Calculated properties

Calculations on AuNiSn (I4/mmm, No. 139) with r2SCAN+rVV10 yield a ΔH_f of -0.1 eV atom⁻¹.

Calculations on Fe2SiTi (Fm-3m, No. 225) with GGA-PBEsol yield a ΔH_f of -0.8 eV atom⁻¹.

With PET-OMAD-S (machine-learned potential), we obtain for B5N3As2 (Imm2) a ΔH_f of -0.3 eV atom⁻¹.

With PET-OMat-S (machine-learned potential), we obtain for GaHfScZn (P4mm, No. 99) a ΔH_f of -0.4 eV atom⁻¹.

With GGA-PBEsol, we obtain for AlGa2P2Sb (P3m1, No. 156) a ΔH_f of -0.3 eV atom⁻¹.

With HSE06, we obtain for GaLaPtZn2 (I4mm, No. 107) (remark: doubtful: it includes the strain energy of another functional's geometry) a ΔH_f of -0.7 eV atom⁻¹.

With r²SCAN, we obtain for Cs2I5In2K (C2/m, No. 12) a ΔH_f of -1.4 eV atom⁻¹.

With vdW-DF2, we obtain for AgGaTa (P4/nmm, No. 129) (remark: doubtful: it includes the strain energy of another functional's geometry) a ΔH_f of 0.2 eV atom⁻¹.